DFT results

Compound  Space group  System  Functional  Remark  Result
zinc-blende AlP  #216  Na$_\text{Al}$  r2SCAN  the spin is unsure; this charge state isn't settled  m$_{loc}$(Na), q = +1, PAW-sphere projection 0.00 μ_B; m$_{loc}$(Na), q = 0, PAW-sphere projection 0.02 μ_B
B-Ta$_{2}$O$_{5}$  -  Na$_\text{Ta}$  r2SCAN  the spin is unsure; this charge state isn't settled  m$_{loc}$(Na), q = +4, PAW-sphere projection 0.00 μ_B; m$_{loc}$(Na), q = -1, PAW-sphere projection 0.00 μ_B